Simulation summary

[r2SCAN+rVV10] GdBiCr2O8 (I-4m2): ΔH_f = -2.27 eV atom⁻¹
[r2SCAN+rVV10] orthorhombic Rb5TlSe4 (Pmmn, No. 59): ΔH_f = -1.07 eV atom⁻¹
[r2SCAN+rVV10] orthorhombic KTaWO6 (Ima2, No. 46): ΔH_f = -2.71 eV atom⁻¹
[r2SCAN+D4] trigonal Bi2SbSe3 (P-3m1, No. 164): ΔH_f = -0.36 eV atom⁻¹